DFT results

Crystal & Space group & Theory & Result \\
\hline
CaPdSi & P4/nmm & DFT-PBEsol & elastic modulus C33 109.8 GPa; elastic modulus C44 37.50 GPa; directionally averaged bare plasma frequency 4.532 eV; Drude ħω_p (ab-plane component) 5.130 eV; intraband plasma frequency ωp (E ∥ c) 2.997 eV; product of resistivity and electron mean free path, averaged over directions 12.61 10⁻¹⁶ Ω m² \\
LaBiGa2O6 & R3 & CAM-B3LYP+SOC & elastic modulus C33 221.5 GPa; elastic modulus C44 60.32 GPa; Poisson's ratio from the Hill-averaged bulk and shear moduli 0.293; longitudinal acoustic velocity (polycrystalline average) 5.424 km/s; polycrystalline shear wave velocity 2.935 km/s; Debye temperature from elastic constants 426.3 K \\
Ca2AgIn & P4/mmm & DFT-PBEsol & elastic modulus C33 50.14 GPa; elastic modulus C44 32.99 GPa; Poisson's ratio from the Hill-averaged bulk and shear moduli 0.289; longitudinal acoustic velocity (polycrystalline average) 3.695 km/s; polycrystalline shear wave velocity 2.014 km/s; Debye temperature from elastic constants 226.4 K \\
Mg4CuAg2 & R-3m & DFT-PBEsol & elastic modulus C33 88.05 GPa; elastic modulus C44 22.07 GPa; Poisson's ratio from the Hill-averaged bulk and shear moduli 0.325; longitudinal acoustic velocity (polycrystalline average) 4.338 km/s; polycrystalline shear wave velocity 2.208 km/s; Debye temperature from elastic constants 277.5 K \\
LaZnAs & P6_3/mmc & HISS & elastic modulus C33 108.4 GPa; elastic modulus C44 67.21 GPa; Poisson's ratio from the Hill-averaged bulk and shear moduli 0.225; longitudinal acoustic velocity (polycrystalline average) 4.641 km/s; polycrystalline shear wave velocity 2.764 km/s; Debye temperature from elastic constants 323.3 K \\
SrCaBi2O6 & R3 & N12 & elastic modulus C33 105.9 GPa; elastic modulus C44 47.73 GPa; highest Γ-point phonon frequency of the simulation cell 582.4 cm^-1; energy of mixing ΔE_mix (reference states: CaBiO3 and SrBiO3, both in space group R3) -14.25 meV per atom; Poisson's ratio from the Hill-averaged bulk and shear moduli 0.288; longitudinal acoustic velocity (polycrystalline average) 4.558 km/s \\
Mg5Sc3 & I4/mmm & DFT-PBEsol & elastic modulus C33 59.85 GPa; elastic modulus C44 52.10 GPa; Poisson's ratio from the Hill-averaged bulk and shear moduli 0.262; longitudinal acoustic velocity (polycrystalline average) 5.960 km/s; polycrystalline shear wave velocity 3.386 km/s; Debye temperature from elastic constants 397.6 K \\
Mo2Ru4CuAl & R-3m & DFT-PBEsol & elastic modulus C33 445.3 GPa; elastic modulus C44 87.52 GPa; Poisson's ratio from the Hill-averaged bulk and shear moduli 0.346; longitudinal acoustic velocity (polycrystalline average) 6.207 km/s; polycrystalline shear wave velocity 3.013 km/s; Debye temperature from elastic constants 421.6 K \\
BaRh2Sb2 & I4/mmm & DFT-PBEsol & elastic modulus C33 70.19 GPa; elastic modulus C44 34.62 GPa; Poisson's ratio from the Hill-averaged bulk and shear moduli 0.320; longitudinal acoustic velocity (polycrystalline average) 3.589 km/s; polycrystalline shear wave velocity 1.845 km/s; Debye temperature from elastic constants 213.4 K \\
Al5P2As2Sb & R3m & DFT-PBEsol & elastic modulus C33 142.2 GPa; elastic modulus C44 33.62 GPa; Poisson's ratio from the Hill-averaged bulk and shear moduli 0.272; empirical Vickers hardness estimate 5.863 GPa; longitudinal acoustic velocity (polycrystalline average) 6.051 km/s; polycrystalline shear wave velocity 3.388 km/s \\
HfWSSe3 & P3m1 & rVV10 & elastic modulus C33 51.71 GPa; elastic modulus C44 8.21 GPa; Poisson's ratio from the Hill-averaged bulk and shear moduli 0.291 \\
Y2Se3 & R-3c & B3PW91 & elastic modulus C33 87.30 GPa; elastic modulus C44 28.51 GPa; Poisson's ratio from the Hill-averaged bulk and shear moduli 0.333; longitudinal acoustic velocity (polycrystalline average) 4.438 km/s; polycrystalline shear wave velocity 2.220 km/s; Debye temperature from elastic constants 241.7 K \\
B5N4As & I-4m2 & DFT-PBEsol & elastic modulus C33 559.2 GPa; elastic modulus C44 296.3 GPa; Poisson's ratio from the Hill-averaged bulk and shear moduli 0.193; empirical Vickers hardness estimate 35.18 GPa; longitudinal acoustic velocity (polycrystalline average) 11.94 km/s; polycrystalline shear wave velocity 7.364 km/s \\
Ga2S2Te & I41md & DFT-r2SCAN & elastic modulus C33 55.40 GPa; elastic modulus C44 24.75 GPa; Poisson's ratio from the Hill-averaged bulk and shear moduli 0.201; longitudinal acoustic velocity (polycrystalline average) 3.796 km/s; polycrystalline shear wave velocity 2.321 km/s; Debye temperature from elastic constants 257.6 K \\
Zr3W3Ge2Si & P-62m & DFT-PBEsol & elastic modulus C33 253.1 GPa; elastic modulus C44 120.2 GPa; Poisson's ratio from the Hill-averaged bulk and shear moduli 0.297; longitudinal acoustic velocity (polycrystalline average) 5.357 km/s; polycrystalline shear wave velocity 2.879 km/s; Debye temperature from elastic constants 373.7 K \\
Nb3Ta2Mo2 & R-3m & DFT-PBEsol & elastic modulus C33 315.1 GPa; elastic modulus C44 77.18 GPa; Poisson's ratio from the Hill-averaged bulk and shear moduli 0.383; longitudinal acoustic velocity (polycrystalline average) 4.958 km/s; polycrystalline shear wave velocity 2.158 km/s; Debye temperature from elastic constants 283.2 K \\
MgCd2InPd6Si2 & R3m & DFT-PBEsol & elastic modulus C33 256.9 GPa; elastic modulus C44 40.28 GPa; highest Γ-point phonon frequency of the simulation cell 421.1 cm^-1; Poisson's ratio from the Hill-averaged bulk and shear moduli 0.353; longitudinal acoustic velocity (polycrystalline average) 4.757 km/s; polycrystalline shear wave velocity 2.265 km/s \\
Ta5Mo3 & P4/mmm & DFT-PBEsol & elastic modulus C33 360.9 GPa; elastic modulus C44 43.94 GPa; Poisson's ratio from the Hill-averaged bulk and shear moduli 0.372; longitudinal acoustic velocity (polycrystalline average) 4.651 km/s; polycrystalline shear wave velocity 2.098 km/s; Debye temperature from elastic constants 276.1 K \\
Al4NAs2Bi & I-4 & DFT (LDA) & elastic modulus C33 114.7 GPa; elastic modulus C44 56.90 GPa; Poisson's ratio from the Hill-averaged bulk and shear moduli 0.280; longitudinal acoustic velocity (polycrystalline average) 5.295 km/s; polycrystalline shear wave velocity 2.929 km/s; Debye temperature from elastic constants 357.7 K \\
W2Zr2S7Se & P3m1 & rVV10 & elastic modulus C33 52.97 GPa; elastic modulus C44 6.93 GPa; Poisson's ratio from the Hill-averaged bulk and shear moduli 0.312 \\
Nb2Ni & I4/mcm & DFT-PBEsol & elastic modulus C33 332.2 GPa; elastic modulus C44 68.12 GPa; Poisson's ratio from the Hill-averaged bulk and shear moduli 0.358; longitudinal acoustic velocity (polycrystalline average) 5.769 km/s; polycrystalline shear wave velocity 2.716 km/s; Debye temperature from elastic constants 367.0 K \\
Sc2PBi & P6_3/mmc & DFT-HSE06 & elastic modulus C33 140.6 GPa; elastic modulus C44 68.61 GPa; Poisson's ratio from the Hill-averaged bulk and shear moduli 0.257 \\
ZrNbRuN3 & P6_322 & DFT-PBEsol & elastic modulus C33 632.9 GPa; elastic modulus C44 128.7 GPa; Poisson's ratio from the Hill-averaged bulk and shear moduli 0.312; longitudinal acoustic velocity (polycrystalline average) 7.317 km/s; polycrystalline shear wave velocity 3.821 km/s; Debye temperature from elastic constants 576.9 K \\
Sc4SnC2Sb & P-6m2 & DFT-PBEsol & elastic modulus C33 200.1 GPa; elastic modulus C44 60.86 GPa; Poisson's ratio from the Hill-averaged bulk and shear moduli 0.229; longitudinal acoustic velocity (polycrystalline average) 6.094 km/s; polycrystalline shear wave velocity 3.615 km/s; Debye temperature from elastic constants 458.0 K \\
MoRu3Al2 & P4/mmm & DFT-HSE06 & elastic modulus C33 422.5 GPa; elastic modulus C44 126.3 GPa; Poisson's ratio from the Hill-averaged bulk and shear moduli 0.299; longitudinal acoustic velocity (polycrystalline average) 6.580 km/s; polycrystalline shear wave velocity 3.525 km/s; Debye temperature from elastic constants 491.0 K \\
LuIrF6 & R-3 & DFT-r2SCAN & elastic modulus C33 58.72 GPa; elastic modulus C44 36.29 GPa; Poisson's ratio from the Hill-averaged bulk and shear moduli 0.132; longitudinal acoustic velocity (polycrystalline average) 2.489 km/s; polycrystalline shear wave velocity 1.621 km/s; Debye temperature from elastic constants 216.9 K \\
Hf2NbSe6 & R-3 & rVV10 & elastic modulus C33 48.89 GPa; elastic modulus C44 13.07 GPa; Poisson's ratio from the Hill-averaged bulk and shear moduli 0.234 \\
TiNbGa2As2 & P4mm & DFT-PBEsol & elastic modulus C33 221.7 GPa; elastic modulus C44 46.23 GPa; Poisson's ratio from the Hill-averaged bulk and shear moduli 0.283; longitudinal acoustic velocity (polycrystalline average) 5.498 km/s; polycrystalline shear wave velocity 3.024 km/s; Debye temperature from elastic constants 394.2 K \\
Sc2TiGeC & P4/mmm & DFT-PBEsol & elastic modulus C33 317.3 GPa; elastic modulus C44 80.66 GPa; Poisson's ratio from the Hill-averaged bulk and shear moduli 0.211; longitudinal acoustic velocity (polycrystalline average) 7.313 km/s; polycrystalline shear wave velocity 4.427 km/s; Debye temperature from elastic constants 579.6 K \\
Ag5Y & P4/mmm & DFT-PBEsol & elastic modulus C33 122.8 GPa; elastic modulus C44 43.68 GPa; directionally averaged bare plasma frequency 5.661 eV; Drude ħω_p (ab-plane component) 5.341 eV; intraband plasma frequency ωp (E ∥ c) 6.251 eV; product of resistivity and electron mean free path, averaged over directions 12.55 10⁻¹⁶ Ω m² \\
CaAgCuSi2 & I-4m2 & AM05 & elastic modulus C33 180.1 GPa; elastic modulus C44 57.65 GPa; Poisson's ratio from the Hill-averaged bulk and shear moduli 0.273; longitudinal acoustic velocity (polycrystalline average) 5.622 km/s; polycrystalline shear wave velocity 3.143 km/s; Debye temperature from elastic constants 403.9 K \\
Ni3ZnAl2 & P4/mmm & HISS & elastic modulus C33 238.4 GPa; elastic modulus C44 123.5 GPa; Poisson's ratio from the Hill-averaged bulk and shear moduli 0.298 \\